{"formula": "V₃Al", "sg": "Pm3̄n, no. 223", "case": "As incorporated on the Al sublattice, 25% As doping", "xc": "r2SCAN", "density of states N(E) averaged over approximately EF ± 0.4 eV [states/eV per atom]": 1.184, "spin polarization near the Fermi level [%]": -16.51, "total spin magnetic moment of the cell [μ_B]": 5.069, "max. atomic spin moment ms [μ_B]": 0.333}
{"formula": "Ag₁₄GaGe", "sg": "Amm2, no. 38", "xc": "WC", "density of states N(E) averaged over approximately EF ± 0.4 eV [states/eV per atom]": 0.284}
{"formula": "HfNiZn₁₁", "sg": "P1̄, no. 2", "case": "neutral vacancy on the Zn sublattice (next to 1 Hf, 1 Ni and 12 Zn), 26-atom simulation cell", "xc": "r2SCAN+SOC", "density of states N(E) averaged over approximately EF ± 0.4 eV [states/eV per atom]": 0.338}
{"formula": "CeSeCl", "sg": "P4/nmm, no. 129", "xc": "GAM", "density of states N(E) averaged over approximately EF ± 0.4 eV [states/eV per atom]": 2.274, "spin polarization near the Fermi level [%]": 99.34, "max. atomic spin moment ms [μ_B]": 1.073}
{"formula": "IrBiO4", "sg": "P21/c", "xc": "PBEsol", "density of states N(E) averaged over approximately EF ± 0.4 eV [states/eV per atom]": 0.549}
{"formula": "HfTa₅W₆", "sg": "C2/m, no. 12", "case": "neutral N in an interstitial position, 24-atom simulation cell", "xc": "r2SCAN", "density of states N(E) averaged over approximately EF ± 0.4 eV [states/eV per atom]": 0.682}
{"formula": "Pt₅Cu", "sg": "P4/mmm, no. 123", "case": "neutral C in an interstitial position, 24-atom simulation cell", "xc": "r2SCAN", "density of states N(E) averaged over approximately EF ± 0.4 eV [states/eV per atom]": 1.097}
{"formula": "Ir₃CuAl₄", "sg": "P4/mmm, no. 123", "case": "neutral N in an interstitial position, 32-atom simulation cell", "xc": "HSE06", "remark": "doubtful: the average over energy may be far from the value at the Fermi level itself, and can even change the other way", "density of states N(E) averaged over approximately EF ± 0.4 eV [states/eV per atom]": 0.126}
{"formula": "Ag5In2Sn", "sg": "Pmmm", "case": "Zn substituting for In, 12.5% Zn", "xc": "HSE06", "density of states N(E) averaged over approximately EF ± 0.4 eV [states/eV per atom]": 0.262}
{"formula": "Fe11Co2Pt2Ni", "sg": "Pmm2", "xc": "r2SCAN+rVV10", "density of states N(E) averaged over approximately EF ± 0.4 eV [states/eV per atom]": 0.626, "spin polarization near the Fermi level [%]": -56.87, "max. atomic spin moment ms [μ_B]": 3.149}
{"formula": "Fe₁₁Co₅", "sg": "P4/mmm, no. 123", "case": "neutral vacancy on the Fe sublattice (site 3 of 4), 32-atom simulation cell", "xc": "PBEsol", "density of states N(E) averaged over approximately EF ± 0.4 eV [states/eV per atom]": 0.693, "spin polarization near the Fermi level [%]": -13.93, "total spin magnetic moment of the cell [μ_B]": 70.81, "max. atomic spin moment ms [μ_B]": 2.747}
{"formula": "Co₂FeAl", "sg": "Fm3̄m, no. 225", "case": "Ru incorporated on the Fe sublattice, 1 out of 8", "xc": "PBEsol", "density of states N(E) averaged over approximately EF ± 0.4 eV [states/eV per atom]": 0.493, "spin polarization near the Fermi level [%]": -9.27, "total spin magnetic moment of the cell [μ_B]": 39.1, "max. atomic spin moment ms [μ_B]": 2.740}